First-principles data

Task: estimate the r2SCAN meta-GGA result for YPd7Zn5 in Imm2.
Answer: plasma frequency 4.02 eV, rms Fermi velocity 5.57 ×10⁵ m/s, resistivity times mean free path 18.5 ×10⁻¹⁶ Ω m², lowest plasma frequency 3.92 eV, highest plasma frequency 4.15 eV and resistivity times mean free path along best axis 17.7 ×10⁻¹⁶ Ω m²

Task: estimate the r2SCAN meta-GGA result for Mg2Rh4GaGe in P4/mmm.
Answer: shear modulus 93.1 GPa, Young's modulus 238 GPa, Poisson ratio 0.28, density 9.04 g/cm³, hydrostatic bulk modulus 179 GPa and universal anisotropy index 0.00

Q: What does r2SCAN meta-GGA give for strontium digermanide (SrGe2) in P6_3mc?
A: The resistivity times mean free path along worst axis is 203 ×10⁻¹⁶ Ω m².

Task: estimate the r2SCAN meta-GGA result for RbCoTaS3 in P2_1/m.
Answer: formation energy -1.13 eV per atom